Calculated properties

Compound  Theory  Result
a (11-23) grain boundary in Ru with C in hole 1 and S for its roomy atom  PET-MAD (a learned potential)  segregation energy normalized by the number of defects -1.17 eV; GB energy 0.269 J/m^2; grain-boundary free volume 1.03 Å
S-doped Ru (10-15) GB (interstitial site 1)  LDA (VASP, on a learned potential's structure)  segregation energy normalized by the number of defects -2.03 eV; GB energy 1.10 J/m^2